{"compound": "Hg2AsI2", "space_group": "No. 2", "system": "on the lattice of Hg2SbI2", "method": "DD-PBE0", "calculated band gap [eV]": 2.54}